{"compound": "La7BaAs6TeS", "space_group": "Pmmm", "method": "r2SCAN+rVV10", "bulk elastic modulus [GPa]": 65}
{"compound": "Ca4IrIn", "space_group": "F-43m", "method": "GGA-PBEsol", "bulk elastic modulus [GPa]": 38}
{"compound": "Al2Zn12Ni15As2", "space_group": "P2/m", "method": "r²SCAN", "bulk elastic modulus [GPa]": 161}
{"compound": "GaY4NaS4", "space_group": "I4/m", "method": "GGA-PBEsol", "bulk elastic modulus [GPa]": 71}
{"compound": "MoKO3", "space_group": "Pm-3m", "method": "r²SCAN", "bulk elastic modulus [GPa]": 209}
{"compound": "Y8O10(O2)F2", "space_group": "C2/m", "method": "r²SCAN", "bulk elastic modulus [GPa]": 149}
{"compound": "CrMgBa2O6", "space_group": "Fm-3m", "method": "r2SCAN+U", "bulk elastic modulus [GPa]": 137}
{"compound": "AlLaSrO4", "space_group": "I4mm", "method": "r²SCAN", "bulk elastic modulus [GPa]": 161}